Crystal; Symmetry; Case; Theory; Remark; Electron affinity (EA) [eV]
Bi2O2Se (bismuth oxyselenide); C2/c, no. 15; (100) facet, 4.1 Å thick; BEEF-vdW; -; 3.01
Mg4Se5Zn(11-20) surface; R3m, no. 160; 4.1 Å thick; HLE17; -; 3.82
MgCN2 (magnesium cyanamide); I-42d, no. 122; (110) facet, 6.3 Å thick; vdW-DF2; -; 2.31
InScSe3Zn(010) surface; P21/m, no. 11; 7.7 Å thick; r2SCAN; -; 3.48
ClIPb(100) surface; P4/nmm, no. 129; 14.2 Å thick; LDA; -; 3.99
Ga2In2S3Se; -; free-standing 2D crystal; PBEsol; doubtful; 4.33
Cu2HgGeS3Se; Cm; (010) surface, 7.8 Å film; HSE06; -; 4.34
SnSe3; P21/m; (100) surface, 16.8 Å film; r2SCAN; -; 4.48
TiPtSe4; C2/m; sheet, 1 layer; rVV10; -; 4.94
BaBi2F12; P-1, no. 2; free-standing 2D crystal, 1 ML; r2SCAN+D3(BJ); -; 7.33
HgSSe3Zn3(010) surface; Cm, no. 8; 8.0 Å thick; EV93; -; 3.57
Be2MgS5Zn2(11-20) surface; R3m, no. 160; 3.7 Å thick; N12-SX; -; 2.55
Sr4PbSe5; I4/m; (100) surface, 14.7 Å film; BEEF-vdW; -; 2.56
Ag2GeS2Se(100) surface; Cmc21, no. 36; 17.7 Å thick; r2SCAN; -; 4.48
AuSe3SrY; -; (010) thin film, film thickness ~8 Å, plane indexed on the ordered lattice; rev-vdW-DF2; -; 3.92
Ag3BrI2(010) surface; Imm2, no. 44; 20.2 Å thick; r2SCAN+SOC; -; 4.17
Cu2GeHgS3Te(010) surface; Cm, no. 8; 4.0 Å thick; HSE06; -; 4.00
Ba2CdBi2; Cmc21; (100) surface, 5.0 Å film; HSEsol; -; 1.69
S7SeZr4; Cm, no. 8; free-standing 2D crystal, thickness of 3 layers; TASK; -; 4.98
FrNa2P(100) surface; Pmmn, no. 59; 7.4 Å thick; r2SCAN+D4; -; 2.59
CuLa3O6(110) surface; P2/m, no. 10; 9.5 Å thick; HSE06; -; 3.77
CdSeTe2Zn2(100) surface; I-4m2, no. 119; 10.7 Å thick; LDA; -; 4.31
GaO (gallium monoxide); Immm, no. 71; (100) facet, 9.8 Å thick; LDA; -; 4.38
BaBiHMg(100) surface; P4/nmm, no. 129; 4.7 Å thick; EV93; -; 1.76
ReSeTe; -; free-standing 2D crystal; PBEsol; -; 3.81
Al2AsIn3P4(100) surface; Imm2, no. 44; 8.1 Å thick; AM05; -; 3.84
Ga2STe; P-3m1, no. 164; free-standing 2D crystal, thickness of 2 layers; HSE06+D3; -; 4.16
GaAl3P3As; -; (11-20) film, about 10 Å thick (on the ordered crystal's own axes), with N for the outermost As; r2SCAN; -; 3.64
UB2O6 (uranyl metaborate); C2/c, no. 15; free-standing 2D crystal, thickness of 2 layers; r2SCAN+D4; -; 5.43
BaLaNO(100) surface; Pca21, no. 29; 11.1 Å thick; rVV10; -; 1.75
Bi2SSb4Te8; Cm, no. 8; free-standing 2D crystal, 1 ML; HSE06+D3; -; 4.28
ErKTe2(11-20) surface; R-3m, no. 166; 4.4 Å thick; PBEsol; -; 4.91